Calculated properties

Within TASK on r2SCAN geometries, the 3C polytype of SiC (F-43m) in which aluminum substitutes for 0.926% of the carbon atoms (4.5×10²⁰ dopants per cm³) (periodically repeated neutral dopants, lattice constants fixed at the undoped r2SCAN values, no SOC) (remark: not checked against measurements) is found to have a band velocity relative to the undoped band's (corrected for the array's band folding, valence band, at the level that one hole per dopant would reach) of 0.96, a spectral weight kept by the valence band after unfolding, at the nominal EF for one hole per dopant of 82 %, a share of the band on Al (valence band, at the level that one hole per dopant would reach) of 0.2 % and a share of the band on the replaced atom before doping (valence band, at the level that one hole per dopant would reach) of 0.7 %.